DFT results

a free-standing (001) film of 6 cation layers cut from polar orthorhombic (Pca21) HfO2, polar axis c, 1×2 cell, with 2 × (OH⁻ added on the positive face and H⁺ added on the negative face), doped with 1 Ca for Hf and 1 O vacancy per 52 Å² cell, dopants in the outermost cation layer at the polarization's negative face by PBEsol on r2SCAN+rVV10 geometries (remark: the same calculation in r2SCAN+rVV10 missed its lab check; includes a lasting rearrangement of the host with the dopants in the middle; includes a rearrangement of a face with the dopants in the middle) → E_seg of Ca from mid-film, negative = favorable -0.849 eV per Ca